Computed values

crystal; symmetry; case; method; remark; result
AlN; P63mc; wurtzite structure, in tension along [2-1-13], other stresses relaxed; r2SCAN meta-GGA; -; "elastic strain energy per atom under a tensile strain of 15% 195.7 meV atom⁻¹; elastic strain energy per atom under a tensile strain of 17.5% 256.3 meV atom⁻¹; elastic strain energy per atom under a tensile strain of 20% 321.2 meV atom⁻¹; elastic strain energy per atom under a tensile strain of 22.5% 388.7 meV atom⁻¹; elastic strain energy per atom under a tensile strain of 24.2% 433.5 meV atom⁻¹; elastic strain energy per atom under a tensile strain of 25% 456.5 meV atom⁻¹"
gas-phase reaction SiH2I2 + H2O → SiH2I(OH) + HI; -; -; r²SCAN-D4//PBE0-D3(BJ); "not checked against measurements; the barrier from the reactants' complex may be much higher"; one-step enthalpic barrier at 298 K, measured from the isolated reactants 33.7 kJ mol⁻¹
the gas-phase dissociative electron attachment e⁻ + Al(OAc)3 → Al(OAc)2⁻ (rearranged) + OAc; -; -; B2GP-PLYP-D3(BJ)//ωB97X-D3(BJ); not checked against measurements; thermochemical onset at 0 K 4.79 eV
the gas-phase reaction GeMe3(NEtMe) → GeMe3(NHMe) + C2H4; -; -; transition-state theory on ωB97M(2)//PBE0-D3(BJ); not checked against measurements; "base-10 logarithm of the high-pressure limiting rate constant (in s⁻¹) at 200 °C -15.6; base-10 logarithm of the high-pressure limiting rate constant (in s⁻¹) at 300 °C -10.6; base-10 logarithm of the high-pressure limiting rate constant (in s⁻¹) at 400 °C -7.0"
diamond cubic Si; -; substitutional Ni impurity, net spin moment: 1 μB for charge -1, 2 μB for charge -2; HSE06 hybrid DFT; the spin is unsure; "mass-weighted atomic displacement between the relaxed -1 and -2 charge states 1.66 amu^½ Å; largest shift in atomic position between the relaxed -1 and -2 charge states 0.10 Å"
zincblende Ge0.5Si0.5; F-43m; Y substitutional on Ge; r²SCAN with HSE06 band edges; "not converged with the cell's size; less sure for a partly filled d or f shell; this method missed its lab check"; "(0/-) defect level above the top of the valence band 0.32 eV; (0/-) defect level below the bottom of the conduction band 0.77 eV"
polar orthorhombic (Pca21) HfO2 with Mg on 3.12% of the cation sites and compensating vacancies on 1.56% of the O sites; -; (001) film with εxx = εyy = -3% in the film plane, one Hf31MgO63 SQS supercell, all polar units switched together via the tetragonal phase; r²SCAN+rVV10; not checked against measurements; "ferroelectric switching barrier 74.5 meV per formula unit; energy offset of the reversed-polarization state from the starting state, without dopant migration 13.5 meV per formula unit; c-axis spontaneous polarization, half the polarization change on switching 59.0 μC/cm2"
gas-phase dissociative electron attachment e⁻ + Ru(allyl)I(CO)3 → RuI(CO)3⁻ + allyl; -; -; B2GP-PLYP-D3(BJ)//ωB97X-D3(BJ); not checked against measurements; thermochemical onset at 0 K -0.41 eV
a shorted capacitor of polar (Pca21) Hf0.5Zr0.5O2 (001) between Mo(110) electrodes; -; 8 cation planes thick, ordered alloy, bcc Mo strained to fit the film, abrupt single-domain model, polarization counted from cubic fluorite, with W in place of all the outermost cations and 1 O added for each outermost cation at its top interface, polarized toward the top interface; TASK on r²SCAN+rVV10 geometries; not checked against measurements; change in electron barrier height at the top interface relative to the stoichiometric interface 0.11 eV
C–H bond scission in adsorbed ethylcyclopentadienyl to give cyclo[C(CHCH3)CHCHCHCH]* + H* on Ir(111); -; -; harmonic transition-state theory on optB88-vdW//rev-vdW-DF2; the same calculation in rev-vdW-DF2 missed its lab check on barriers; "log10 of the forward rate constant in s⁻¹ at 200 °C 8.7; log10 of the forward rate constant in s⁻¹ at 300 °C 9.5; log10 of the forward rate constant in s⁻¹ at 400 °C 10.0; base-10 logarithm of the per-site reverse rate constant in s⁻¹ at 300 °C and unit coverages 4.4"
Si substituting for Al at the Σ5 (310)[001] symmetric tilt grain boundary in L12 Al3Sc; -; 1.89 solute atoms per nm²; r2SCAN meta-GGA; -; "minimum Si-Al distance 2.47 Å; minimum Si-Sc distance 2.81 Å; dilation normal to the GB plane relative to the clean GB -0.05 Å"
Ge; Fd-3m; in tension along [100], other stresses relaxed; r2SCAN meta-GGA; -; "σ_true at 1% tensile strain 1.01 GPa; σ_true at 2.5% tensile strain 2.60 GPa; σ_true at 5% tensile strain 5.25 GPa; σ_true at 7.5% tensile strain 7.74 GPa; σ_true at 10% tensile strain 10.1 GPa; σ_true at 12.5% tensile strain 12.2 GPa"
TiO2 (anatase, 12 f.u.) with 1 of the Ti sites occupied by Ba and 1 of the O sites vacant; -; lowest-energy config. found, stress σ = 0, s.g. P1, ideal anatase axes a ≤ b; DFT (PBEsol); "the same calculation in PBEsol on the r2SCAN+rVV10 structure missed its lab check; the anatase cell is partly reconstructed"; "optical dielectric constant along the a axis 5.97; high-frequency dielectric constant along b 6.24; electronic (ion-clamped) permittivity along c 5.68"
Mo2CoB2; Immm; -; TASK; not checked against measurements; "ballistic conductance per unit area across the (111) plane 0.730 ×10¹⁵ S/m²; ballistic conductance per area, mean over all planes 0.711 ×10¹⁵ S/m²"
the gas-phase dissociative ionization e⁻ + SiCl(NMe2)2 → SiCl(NMe2)⁺ + NMe2 + 2 e⁻; -; -; r²SCAN-D4//ωB97X-D3(BJ); not checked against measurements; thermochemical onset at 0 K 10.28 eV
Sn-for-Ta substitution in amorphous Ta50C25N25; -; averaged over sites; RPBE on r²SCAN geometries; "not checked against measurements; a learned potential made the glass"; E_sub (vs. bulk Sn and bulk Ta) 3.51 eV
clean Si0.75Ge0.25(001)-2×1; -; band of the umbrella of SiH3 bonded to Si (one mode per cell) at the reacting site after the step SiH4(g) → SiH3* + H* (at the two atoms of one dimer (bare Si and bare Si)), simulation cell of 2.4 nm²; DFT (PBEsol); "not checked against measurements; the product may have lower forms"; IR intensity per cell with the field normal to the surface 97 km/mol
amorphous Al2O3 film surface with an areal OH density of 7.2/nm²; -; bis(dimethylamino)dimethylsilane adsorbed, supercell area of 1.11 nm²; transition-state theory on r²SCAN+rVV10; "not checked against measurements; one patch of a glass that a learned potential made; the slab has a lower form"; "Arrhenius parameter Ea of molecular desorption at 250 °C 1.26 eV; lg(A/s⁻¹) for desorption of the undissociated molecule, T = 250 °C 21.1; decadic logarithm of the molecular desorption rate constant in s⁻¹ at 150 °C 6.0; decadic logarithm of the molecular desorption rate constant in s⁻¹ at 250 °C 8.9; decadic logarithm of the molecular desorption rate constant in s⁻¹ at 350 °C 10.8; decadic logarithm of the molecular desorption rate constant in s⁻¹ at 450 °C 12.2"
an isolated pair of neutral F and Rh atoms; -; lowest electronic state found, relative to the separate atoms; scalar-relativistic ωB97M-V; not checked against measurements; "interatomic potential energy U(r) at r = 0.5 Å 804.3 eV; interatomic potential energy U(r) at r = 0.6 Å 431.5 eV; interatomic potential energy U(r) at r = 0.7 Å 239.4 eV; interatomic potential energy U(r) at r = 0.8 Å 139.2 eV; interatomic potential energy U(r) at r = 0.9 Å 83.33 eV; interatomic potential energy U(r) at r = 1 Å 49.81 eV"
NH2⁺ + YBr2 + 2e⁻ fragmentation channel of gas-phase YBr2(NH2) under electron impact; -; -; ωB97M-V//ωB97X-D3(BJ); not checked against measurements; thermochemical onset at 0 K 15.51 eV
O vacancy holding two H in amorphous InGaZnO4; -; averaged across sites, EF at the CBM, relative to half the O2 and half the H2 energies; HSE06 hybrid DFT; "a learned potential made the glass; not checked against measurements"; formation energy in charge state +2 2.67 eV
amorphous In-Ga-Zn-O (In:Ga:Zn = 1:3:2); -; "O atom (neighbours Ga at 1.80 Å (which has 4 O), Ga at 1.82 Å (3 O), In at 2.16 Å (6 O); 2.61 Å from the defect) at an O vacancy holding one H (charge +1; as H on metal; the missing O was bonded to 1 In and 2 Ga; nearest metals Ga at 1.9 Å, Ga at 1.9 Å, In at 2.7 Å, Zn at 3.4 Å and In at 3.5 Å)"; r2SCAN meta-GGA; "not checked against measurements; a learned potential made the glass; without the cell's charged background, about 0.2 eV higher per unit of positive charge; with the core hole its sign may differ"; "initial-state ΔBE(O 1s) vs. the O mean in the defect-free film 0.19 eV; O 1s BE shift (initial state only, same atom, defective minus pristine) 0.29 eV"
CH3C(CH2)CH3 adsorbed on Mo(111); -; -; optB88-vdW//rev-vdW-DF2; the same calculation in rev-vdW-DF2 missed its lab check on binding energies; "ΔG_ads (harmonic approximation, 200 °C, 10 Pa) -0.07 eV; ΔG_ads (harmonic approximation, 300 °C, 10 Pa) 0.20 eV; ΔG_ads (harmonic approximation, 400 °C, 10 Pa) 0.46 eV"
silicon atom replacing iridium at the Σ3 [1-10](111) symmetric tilt grain boundary in IrAl of CsCl type; -; Γ = 1/0.62 atoms/nm²; r2SCAN meta-GGA; "not checked against measurements; the fracture surfaces are metastable"; "Δ(2γ_int) per solute atom in the Rice-Wang model, solute at its most stable site on either fracture surface (negative = embrittling) -2.06 eV; change in work of separation per unit area (solute at its most stable site on either fracture surface) -0.53 J m⁻²; E(solute at its most stable site on either fracture surface) − E(solute substituted in bulk IrAl) -4.51 eV"